Simulation summary

a-HfO2 with a surface OH coverage of 6.7 per nm², H2O adsorbed on a full inhibitor layer of methoxytrimethylsilane (bound by SiMe3(OMe) + H* → SiC3H9* + CH4O; 2.5 per nm²), surface cell area 1.19 nm²
functional: HSE06-D3(BJ)//r2SCAN+rVV10
remark: r2SCAN+rVV10 missed its lab check on layers' densities and losses; one patch of a glass that a learned potential made
molecular adsorption energy (negative if bound): -0.88 eV

a-TiO2 with a surface OH coverage of 4.1 per nm², tricarbonyl(trimethylenemethane)ruthenium adsorbed on a full inhibitor layer of butanethiol (bound by BuSH + OH* → C4H9S* + H2O; 2.7 per nm²), less one molecule per cell,, surface cell area 1.46 nm²
functional: HSE06-D3(BJ)//r2SCAN+rVV10
remark: not checked against measurements; one patch of a glass that a learned potential made
molecular adsorption energy (negative if bound): -0.69 eV

bare cubic TaN(100), distorted, MoF6 adsorbed, surface cell area 1.54 nm²
functional: RPBE//r2SCAN+rVV10
remark: not checked against measurements; a structure isn't fully relaxed; its electronic state is in doubt; the ideal slab's distortion is peculiar to this cell
molecular adsorption energy (negative if bound): -3.20 eV

bare ruthenium(0001), bis(acetylacetonato)dicarbonylruthenium adsorbed on a full inhibitor layer of (dimethylamino)trimethylsilane (bound by SiMe3(NMe2) → SiC5H14N* + ½ H2; 1.9 per nm²), surface cell area 1.57 nm²
functional: r2SCAN+rVV10
remark: not checked against measurements; the inhibitors move aside, over an unknown barrier
molecular adsorption energy (negative if bound): -1.51 eV

β-Si3N4(0001) with 6.0 OH/nm² and 6.0 NH/nm², tetrakis(dimethylamido)molybdenum adsorbed, surface cell area 1.50 nm²
functional: ωB97M-V//r2SCAN+rVV10
remark: not checked against measurements; the slab has a lower form
molecular adsorption energy (negative if bound): -0.87 eV

a-Ta2O5 with a surface OH coverage of 4.7 per nm², MoCl5 adsorbed, surface cell area 1.27 nm²
functional: rev-vdW-DF2//r2SCAN+rVV10
remark: not checked against measurements; includes a surface proton's move; one patch of a glass that a learned potential made; the slab has a lower form
molecular adsorption energy (negative if bound): -2.26 eV

pristine TiN(100), RuO4 adsorbed on a full inhibitor layer of pyridine (bound by pyridine → C5H4N* + ½ H2; 4.5 per nm²), surface cell area 1.78 nm²
functional: r2SCAN+rVV10
remark: not checked against measurements; its electronic state is in doubt; the adsorbed precursor is ionized, so this holds only at about one per cell
molecular adsorption energy (negative if bound): -1.81 eV

amorphous Al2O3 with 7.2 OH per nm², MoCl5 adsorbed on a full inhibitor layer of dichlorodimethylsilane (bound by SiMe2Cl2 + H* → SiC2H6Cl* + HCl; 3.6 per nm²), 1.11 nm² cell
functional: HSE06-D3(BJ)//r2SCAN+rVV10
remark: not checked against measurements; one patch of a glass that a learned potential made; the slab has a lower form
molecular adsorption energy (negative if bound): -0.64 eV

a-SiO2 with a surface OH coverage of 4.1 per nm², 2,2,6,6-tetramethyl-3,5-heptanedione (enol) adsorbed, surface cell area 1.45 nm²
functional: ωB97M-V//r2SCAN+rVV10
remark: not checked against measurements; one patch of a glass that a learned potential made; the slab has a lower form
molecular adsorption energy (negative if bound): -1.33 eV

hydroxylated monoclinic ZrO2(-111), with 4.5 bridging OH per nm², bis(ethylcyclopentadienyl)ruthenium adsorbed on a full inhibitor layer of trimethoxy(propyl)silane (bound by Si(nPr)(OMe)3 + H* → SiC5H13O2* + CH4O; 2.3 per nm²), 1.33 nm² cell
functional: ωB97M-V//r2SCAN+rVV10
remark: not checked against measurements; includes a rearrangement of the surface
molecular adsorption energy (negative if bound): -0.77 eV

bare iridium(111), aniline adsorbed, surface cell area 1.02 nm²
functional: r2SCAN+rVV10
molecular adsorption energy (negative if bound): -2.91 eV

AlN(0001), with NH2 on three in four of the top Al atoms and NH3 on the rest, dimethylbis(methylcyclopentadienyl)hafnium adsorbed, 1.00 nm² cell
functional: optB88-vdW//r2SCAN+rVV10
remark: not checked against measurements; the polar slab has an unscreened field
molecular adsorption energy (negative if bound): -0.94 eV

bare molybdenum(110), tricarbonyl(trimethylenemethane)ruthenium adsorbed on a full inhibitor layer of ethanol (bound by EtOH → C2H5O* + ½ H2; 5.9 per nm²), surface cell area 1.54 nm²
functional: r2SCAN+rVV10
remark: not checked against measurements; it binds more strongly between the inhibitors
molecular adsorption energy (negative if bound): -0.48 eV

bare Cu(111), tetrakis(tert-butoxo)hafnium adsorbed on a full inhibitor layer of butanethiol (bound by BuSH → C4H9S* + ½ H2; 6.1 per nm²), less one molecule per cell,, 1.48 nm² cell
functional: rev-vdW-DF2//r2SCAN+rVV10
remark: not checked against measurements
molecular adsorption energy (negative if bound): -0.74 eV

fully H-covered 4H-SiC(0001) with one adatom on each top Si site, MoOCl4 adsorbed, surface cell area 0.98 nm²
functional: HSE06-D3(BJ)//r2SCAN+rVV10
remark: not checked against measurements; an electron probably moves on adsorption; on the hexagonally stacked one of this polytype's two terraces
molecular adsorption energy (negative if bound): -0.65 eV

Si(100)-(2×1), with one H on each dimer atom, dimethylbis(methylcyclopentadienyl)hafnium adsorbed, 1.18 nm² cell
functional: ωB97M-V//r2SCAN+rVV10
remark: not checked against measurements; crowded by its periodic images
molecular adsorption energy (negative if bound): -0.74 eV